the gas-phase ligand-exchange reaction Nb(CH3)2Cl3 + Al(CH3)3 → Nb(CH3)3Cl2 + Al(CH3)2Cl was studied in ωB97X-D3(BJ), where its newly formed Nb–C bond distance in product 1 equals 2.13 Å, its Mayer bond order of the new Nb-C bond in the first product equals 1.13, its Hirshfeld charge of Nb in the first product equals 0.79 e, its r(Al–Cl) for the bond formed in the second product equals 2.11 Å, its Mayer bond order (MBO) of the newly formed Al–Cl bond in the second product equals 1.14 and its Hirshfeld charge on Al in the second product equals 0.58 e.